Computed values

| Formula | Space group | System | Theory | Remark | Result |
|---|---|---|---|---|---|
| tetragonal VPt6Pd | No. 123 | neutral antisite vanadium on the Pd sublattice, 32-atom cell, from the pure elements | PBEsol | - | formation enthalpy -1.47 eV |
| (110)-oriented tetragonal Ti5Co3Al2 surface | No. 123 | 4.0 Å film | PBEsol | - | work function φ 4.09 eV |
| tetragonal SrCu2O2 | No. 141 | N-on-O substitution, 12.5% N | PBEsol | - | net spin magnetisation per cell 0.971 μB; maximum local spin moment 0.226 μB |
| cubic ordered Ba0.5Sr0.5Al2 | No. 216 | neutral missing Al atom, 24-atom cell, from the pure elements | LDA | doubtful: it includes the strain energy of another functional's geometry | formation enthalpy 1.21 eV |